First-principles data

| Crystal | Case | Method | Remark | Initial-state Ga 1s binding-energy shift (relative to its element's mean in the defect-free film) [eV] | Initial-state Ga 1s binding-energy shift (relative to the same atom without the defect) [eV] |
|---|---|---|---|---|---|
| reduced-density amorphous InGaZnO₄ (ρ = 5.24 g cm⁻³) | Ga atom (neighbours O at 1.84, 1.85 and 1.95 Å; H at 1.57 Å; nearest metal Ga at 3.10 Å; 1.57 Å from the defect) at an O vacancy holding one H (charge +1; as H on metal; the missing O was bonded to 2 Ga and 1 Zn; nearest metals Ga at 1.9 Å, Zn at 2.7 Å, Ga at 3.1 Å, Zn at 3.2 Å and Ga at 3.3 Å) | r²SCAN | not checked against measurements; a learned potential made the glass; without the cell's charged background, about 0.2 eV higher per unit of positive charge; with the core hole its sign may differ | -0.20 | -0.02 |
| amorphous In-Ga-Zn oxide (In:Ga:Zn = 1:3:2) | Ga atom (with a share of the trapped electrons; neighbours O at 1.85, 1.88 and 1.98 Å; nearest metal Ga at 2.40 Å; 5.26 Å from the defect) at interstitial H (charge -1; as a hydroxyl; nearest metals Zn at 2.6 Å, In at 2.6 Å, In at 2.7 Å, Ga at 3.0 Å and Ga at 3.1 Å) | r²SCAN | not checked against measurements; a learned potential made the glass; metals trap two of the electrons, and in HSE06 such forms are almost never as stable as charge +1; without the cell's charged background, about 0.2 eV higher per unit of positive charge; with the core hole its sign may differ | -0.07 | -0.21 |
| amorphous oxide with a metal composition of In:Ga:Zn = 3:1:1 | Ga atom (bonded to 5 O; 3.71 Å from the defect) at an O vacancy (charge +2; the missing O was bonded to 3 In; nearest metals In at 2.2 Å, In at 2.2 Å, In at 2.7 Å, In at 3.4 Å and In at 3.6 Å) | r²SCAN | not checked against measurements; a learned potential made the glass; includes a lasting rearrangement of the glass; without the cell's charged background, about 0.2 eV higher per unit of positive charge; with the core hole its sign may differ | -0.06 | -0.02 |
| amorphous In-Ga oxide (In:Ga = 1:1) | Ga atom (bonded to 4 O; 3.69 Å from the defect) at an O vacancy holding one H (charge +1; as H on metal; the missing O was bonded to 3 In; nearest metals In at 2.0 Å, In at 2.1 Å, In at 2.5 Å, Ga at 3.2 Å and In at 3.5 Å) | r²SCAN | not checked against measurements; a learned potential made the glass; without the cell's charged background, about 0.2 eV higher per unit of positive charge; with the core hole its sign may differ | 0.10 | 0.26 |
| amorphous oxide with a metal composition of In:Ga:Zn = 4:2:3 | Ga atom (bonded to 5 O; 2.95 Å from the defect) at an O vacancy holding two H (charge 0; as two H on metals; the missing O was bonded to 3 In and 1 Zn; nearest metals Zn at 2.1 Å, In at 2.2 Å, In at 2.3 Å, In at 2.5 Å and Zn at 3.1 Å) | r²SCAN | not checked against measurements; a learned potential made the glass; with the core hole its sign may differ | 0.36 | 0.19 |
| amorphous Ga-Zn-O with Ga:Zn = 1:1 | Ga atom (bonded to 4 O; 2.57 Å from the defect) at an O vacancy holding two H (charge +2; as one H on metal and a hydroxyl; the missing O was bonded to 2 Ga and 1 Zn; nearest metals Ga at 1.7 Å, Ga at 2.1 Å, Zn at 2.2 Å, Zn at 3.3 Å and Zn at 3.5 Å) | r²SCAN | not checked against measurements; a learned potential made the glass; without the cell's charged background, about 0.2 eV higher per unit of positive charge; with the core hole its sign may differ | 0.35 | 0.17 |
| amorphous oxide with a metal composition of In:Ga:Zn = 1:1:4 | Ga atom (bonded to 4 O; 3.13 Å from the defect) at an O vacancy holding one H (charge -1; as H on metal; the missing O was bonded to 1 In, 1 Ga and 2 Zn; nearest metals Zn at 1.6 Å, In at 1.6 Å, Zn at 2.1 Å, Zn at 2.4 Å and Ga at 2.9 Å) | r²SCAN | not checked against measurements; a learned potential made the glass; it may ionize in a larger cell; metals trap two of the electrons, and in HSE06 such forms are almost never as stable as charge +1; without the cell's charged background, about 0.2 eV higher per unit of positive charge; with the core hole its sign may differ | 0.44 | -0.03 |
| amorphous In-Ga oxide (In:Ga = 1:2) | Ga atom (bonded to 5 O; 3.24 Å from the defect) at an O vacancy holding two H (charge 0; as two H on metals; the missing O was bonded to 1 In and 2 Ga; nearest metals Ga at 1.9 Å, In at 2.4 Å, In at 3.1 Å, Ga at 3.3 Å and Ga at 3.4 Å) | r²SCAN | not checked against measurements; a learned potential made the glass; includes a lasting rearrangement of the glass; with the core hole its sign may differ | 0.09 | -0.07 |